Simulation summary

* CaCuO₂ (space group No. 123), neutral oxygen vacancy (VO), 32-atom cell, chemical potentials of the pure elements: AM05 (remark: doubtful: it includes the strain energy of another functional's geometry) defect formation energy 2.30 eV
* Hf₃TaSi₈ (space group No. 21), neutral silicon vacancy (VSi) (next to 4 Hf, 9 Si and 1 Ta), 24-atom cell, chemical potentials of the pure elements: LAK (remark: doubtful: it includes the strain energy of another functional's geometry) defect formation energy 1.85 eV
* ordered CdS₀.₆Se₀.₄ (space group No. 8), neutral cadmium vacancy (VCd) (site 1 of 5), 30-atom cell, chemical potentials of the pure elements: PBEsol+D3(BJ) (remark: doubtful: it includes the strain energy of another functional's geometry) defect formation energy 4.07 eV
* Ga₅AlN₅P (space group No. 146), neutral nitrogen vacancy (VN) (site 1 of 3), 24-atom cell, chemical potentials of the pure elements: DFT-LDA (remark: doubtful: it includes the strain energy of another functional's geometry) defect formation energy 3.50 eV